First-principles data

* ordered ScBiTe₀.₅Se₀.₅ (space group P4mm, no. 99), +2% biaxial strain in the (100) plane: r2SCAN+rVV10 volume 26.4 Å³/atom
* C₂HCl₅ (space group Pnma, no. 62), at 2 GPa: LC-ωPBE theoretical smallest direct gap 12.22 eV
* NaCdPS4 (space group I-4): SevenNet-0 (machine-learned potential) shear modulus (Hill average) 4.14 GPa, Young's modulus (Hill average) 11.68 GPa, elastic constant C11 29.69 GPa, elastic constant C12 16.43 GPa, elastic constant C13 19.83 GPa, elastic constant C33 25.37 GPa
* Ag₃InAl₂Se₆ (space group I4̄, no. 82): r2SCAN lattice constant a 6.047 Å, lattice constant c 33.75 Å, density 5.201 g/cm³, mean distance to the nearest neighbour 2.480 Å, shortest distance from In to its first shell of neighbours 2.601 Å, longest distance from In to its first shell of neighbours 2.602 Å
* Ca₂WO₄ (space group I4/mmm, no. 139): OFR2 theoretical band gap 0.00 eV
* W₃S₂ (space group I4/mmm, no. 139), on the lattice of Nb3S2: r2SCAN density of states within about 0.2 eV of the Fermi level 0.791 states/eV per atom
* MgCd2Zn3Te6 (space group Cm), -2.25% biaxial strain in the (010) plane: r2SCANh theoretical band gap 1.93 eV
* ordered Ga₀.₂Al₀.₈As₀.₈Sb₀.₂ (space group Imm2, no. 44), +1.5% biaxial strain in the (001) plane: LC-ωPBE (remark: doubtful: the k-mesh, or the interpolation on it, may be too coarse) theoretical band gap 7.12 eV